{"compound": "Sc2TiO5", "space_group": "Cmcm", "method": "r²SCAN+D3(BJ)", "volume [Å³ per atom]": 12}